DFT results

Ca2SnRuO6 (P21/c) was studied in r2SCAN, where its electron occupation of the 5s subshell per tin atom equals 0.6, its occupied Sn 5s band centre relative to the VBM equals -8.29 eV, its electron occupation of the 5p subshell per tin atom equals 0.9, its occupied Sn 5p band centre relative to the VBM equals -5.76 eV, its electron occupation of the 4d subshell per ruthenium atom equals 5.9 and its occupied Ru 4d band centre relative to the VBM equals -3.77 eV.
Ca$_{2}$AgSbSe$_{4}$ (P2/m) was studied in r²SCAN+rVV10, where its electron occupation of the 4d subshell per silver atom equals 9.9, its occupied Ag 4d band centre relative to the VBM equals -2.86 eV, its electron occupation of the 5s subshell per antimony atom equals 2.0, its occupied Sb 5s band centre relative to the VBM equals -8.49 eV, its electron occupation of the 5p subshell per antimony atom equals 2.3 and its electron occupation of the 4p subshell per selenium atom equals 5.0.
Sr$_{2}$Mg$_{12}$Pt$_{7}$ (P$\bar{6}$) was studied in r2SCAN, where its electron occupation of the 5d subshell per platinum atom equals 9.6 and its normalized first moment of the occupied Pt 5d projected density of states about E$_{F}$ equals -3.19 eV.
CsBeUS$_{4}$ (P2$_{1}$/m) was studied in r²SCAN+rVV10, where its electron occupation of the 5p subshell per cesium atom equals 6.0, its occupied Cs 5p band centre relative to the VBM equals -7.96 eV, its electron occupation of the 6d subshell per uranium atom equals 2.5, its electron occupation of the 5f subshell per uranium atom equals 2.8, its occupied U 5f band centre relative to the VBM equals -1.17 eV and its electron occupation of the 3p subshell per sulfur atom equals 4.5.
Within r2SCAN, V$_{3}$FeRh$_{2}$ (Cmmm) is found to have an electron occupation of the 3d subshell per vanadium atom of 3.8, a normalized first moment of the occupied V 3d projected density of states about E$_{F}$ of -2.26 eV, an electron occupation of the 3d subshell per iron atom of 6.8, a normalized first moment of the occupied Fe 3d projected density of states about E$_{F}$ of -2.63 eV, an electron occupation of the 4d subshell per rhodium atom of 8.3 and a normalized first moment of the occupied Rh 4d projected density of states about E$_{F}$ of -3.41 eV.
Within r2SCAN, ScTa$_{5}$C$_{4}$ (C2/m) is found to have an electron occupation of the 3d subshell per scandium atom of 1.9, an electron occupation of the 5d subshell per tantalum atom of 3.8, a normalized first moment of the occupied Ta 5d projected density of states about E$_{F}$ of -3.12 eV, an electron occupation of the 2p subshell per carbon atom of 3.3 and a normalized first moment of the occupied C 2p projected density of states about E$_{F}$ of -4.16 eV.
BaAg$_{2}$GeS$_{4}$ (I$\bar{4}$2m) was studied in r2SCAN, where its electron occupation of the 4d subshell per silver atom equals 9.8, its occupied Ag 4d band centre relative to the VBM equals -3.80 eV, its electron occupation of the 5p subshell per barium atom equals 6.0, its occupied Ba 5p band centre relative to the VBM equals -13.23 eV, its electron occupation of the 4s subshell per germanium atom equals 1.2 and its occupied Ge 4s band centre relative to the VBM equals -11.06 eV.
In$_{5}$Ti$_{2}$Cl$_{12}$ (C2/m) was studied in r²SCAN+U+rVV10, where its electron occupation of the 5s subshell per indium atom equals 1.7, its occupied In 5s band centre relative to the VBM equals -3.58 eV, its electron occupation of the 5p subshell per indium atom equals 0.9, its electron occupation of the 3d subshell per titanium atom equals 2.4, its occupied Ti 3d band centre relative to the VBM equals -3.79 eV and its electron occupation of the 3p subshell per chlorine atom equals 5.4.
Within r2SCAN, scheelite LuNbO4 (I41/a) is found to have an electron occupation of the 5d subshell per lutetium atom of 1.1, an occupied Lu 5d band centre relative to the VBM of -3.05 eV, an electron occupation of the 4f subshell per lutetium atom of 14, an occupied Lu 4f band centre relative to the VBM of -1.60 eV, an electron occupation of the 4d subshell per niobium atom of 2.6 and an occupied Nb 4d band centre relative to the VBM of -3.51 eV.
Within r2SCAN, TaVRuGa (F$\bar{4}$3m) is found to have an electron occupation of the 4s subshell per gallium atom of 1.1, a normalized first moment of the occupied Ga 4s projected density of states about E$_{F}$ of -7.85 eV, an electron occupation of the 4p subshell per gallium atom of 2.5 and a normalized first moment of the occupied Ga 4p projected density of states about E$_{F}$ of -3.71 eV.
BaCuMnSe$_{3}$ (Cmcm) was studied in r2SCAN, where its electron occupation of the 5p subshell per barium atom equals 6.0, its normalized first moment of the occupied Ba 5p projected density of states about E$_{F}$ equals -13.09 eV, its electron occupation of the 3d subshell per copper atom equals 9.7, its normalized first moment of the occupied Cu 3d projected density of states about E$_{F}$ equals -2.23 eV, its electron occupation of the 3d subshell per manganese atom equals 5.3 and its normalized first moment of the occupied Mn 3d projected density of states about E$_{F}$ equals -3.36 eV.
Rb$_{4}$Au$_{6}$Se$_{3}$S$_{2}$ (P31m) was studied in r²SCAN+rVV10, where its electron occupation of the 4p subshell per rubidium atom equals 6.0, its occupied Rb 4p band centre relative to the VBM equals -10.74 eV, its electron occupation of the 5d subshell per gold atom equals 9.6, its occupied Au 5d band centre relative to the VBM equals -3.16 eV, its electron occupation of the 4p subshell per selenium atom equals 4.9 and its occupied Se 4p band centre relative to the VBM equals -1.91 eV.
Rh$_{3}$PtSi$_{2}$ (Pmc2$_{1}$) was studied in r2SCAN, where its electron occupation of the 4d subshell per rhodium atom equals 8.4, its normalized first moment of the occupied Rh 4d projected density of states about E$_{F}$ equals -2.93 eV, its electron occupation of the 5d subshell per platinum atom equals 9.0, its normalized first moment of the occupied Pt 5d projected density of states about E$_{F}$ equals -3.85 eV, its electron occupation of the 3p subshell per silicon atom equals 2.6 and its normalized first moment of the occupied Si 3p projected density of states about E$_{F}$ equals -4.85 eV.
Ag$_{2}$SnSe$_{3}$ (Imm2) was studied in r²SCAN+rVV10, where its electron occupation of the 4d subshell per silver atom equals 9.8, its normalized first moment of the occupied Ag 4d projected density of states about E$_{F}$ equals -3.72 eV, its electron occupation of the 5s subshell per tin atom equals 1.3, its normalized first moment of the occupied Sn 5s projected density of states about E$_{F}$ equals -8.62 eV, its electron occupation of the 5p subshell per tin atom equals 2.0 and its electron occupation of the 4p subshell per selenium atom equals 4.7.
HgCdOSe (Pca2$_{1}$) was studied in r2SCAN, where its electron occupation of the 5d subshell per mercury atom equals 9.9, its normalized first moment of the occupied Hg 5d projected density of states about E$_{F}$ equals -6.06 eV, its electron occupation of the 4d subshell per cadmium atom equals 9.9, its normalized first moment of the occupied Cd 4d projected density of states about E$_{F}$ equals -7.44 eV, its electron occupation of the 2p subshell per oxygen atom equals 5.3 and its normalized first moment of the occupied O 2p projected density of states about E$_{F}$ equals -2.69 eV.
platinum tribromide (R$\bar{3}$) was studied in r²SCAN+rVV10, where its electron occupation of the 5d subshell per platinum atom equals 8.5, its occupied Pt 5d band centre relative to the VBM equals -2.97 eV, its electron occupation of the 4p subshell per bromine atom equals 5.2 and its occupied Br 4p band centre relative to the VBM equals -2.57 eV.
V$_{2}$RuGa (Immm) was studied in r2SCAN, where its electron occupation of the 4p subshell per gallium atom equals 2.5 and its normalized first moment of the occupied Ga 4p projected density of states about E$_{F}$ equals -3.45 eV.
Within r2SCAN, Ca$_{2}$Pd$_{3}$CuSi$_{4}$ (P$\bar{4}$m2) is found to have an electron occupation of the 4d subshell per palladium atom of 9.3, a normalized first moment of the occupied Pd 4d projected density of states about E$_{F}$ of -4.21 eV, an electron occupation of the 3d subshell per copper atom of 9.7, a normalized first moment of the occupied Cu 3d projected density of states about E$_{F}$ of -3.51 eV, an electron occupation of the 3p subshell per silicon atom of 3.1 and a normalized first moment of the occupied Si 3p projected density of states about E$_{F}$ of -3.30 eV.
Ba4Mn3TiO12 (R-3m) was studied in r²SCAN+U, where its electron occupation of the 5p subshell per barium atom equals 5.9, its occupied Ba 5p band centre relative to the VBM equals -10.29 eV, its electron occupation of the 3d subshell per manganese atom equals 4.8, its occupied Mn 3d band centre relative to the VBM equals -3.69 eV, its electron occupation of the 3d subshell per titanium atom equals 2.0 and its occupied Ti 3d band centre relative to the VBM equals -2.97 eV.
Nb4Zn (C2/m) was studied in r2SCAN, where its electron occupation of the 4d subshell per niobium atom equals 4.3, its normalized first moment of the occupied Nb 4d projected density of states about E$_{F}$ equals -1.80 eV, its electron occupation of the 3d subshell per zinc atom equals 9.9 and its normalized first moment of the occupied Zn 3d projected density of states about E$_{F}$ equals -7.14 eV.
Within r²SCAN+rVV10, C$_{12}$H$_{8}$FN$_{2}$O$_{2}$V (P$\bar{1}$) is found to have an electron occupation of the 2p subshell per carbon atom of 2.8, an occupied C 2p band centre relative to the VBM of -4.94 eV, an electron occupation of the 2p subshell per oxygen atom of 4.7, an occupied O 2p band centre relative to the VBM of -1.96 eV, an electron occupation of the 2p subshell per fluorine atom of 5.6 and an occupied F 2p band centre relative to the VBM of -3.45 eV.
KMnTe$_{2}$ (I$\bar{4}$m2) was studied in r²SCAN+rVV10, where its electron occupation of the 5p subshell per tellurium atom equals 4.9 and its normalized first moment of the occupied Te 5p projected density of states about E$_{F}$ equals -1.95 eV.
Within r²SCAN+rVV10, C$_{20}$H$_{31}$N$_{8}$O$_{11}$V$_{3}$Zn$_{2}$ (P1) is found to have an electron occupation of the 2p subshell per oxygen atom of 4.9, an occupied O 2p band centre relative to the VBM of -2.64 eV, an electron occupation of the 2p subshell per nitrogen atom of 3.5, an occupied N 2p band centre relative to the VBM of -5.05 eV, an electron occupation of the 1s subshell per hydrogen atom of 0.7 and an occupied H 1s band centre relative to the VBM of -5.73 eV.
Within r²SCAN+U, BaSrCrO4 (P21/m) is found to have an electron occupation of the 5p subshell per barium atom of 5.9, an occupied Ba 5p band centre relative to the VBM of -12.34 eV, an electron occupation of the 3d subshell per chromium atom of 4.0, an occupied Cr 3d band centre relative to the VBM of -3.61 eV, an electron occupation of the 2p subshell per oxygen atom of 5.1 and an occupied O 2p band centre relative to the VBM of -3.48 eV.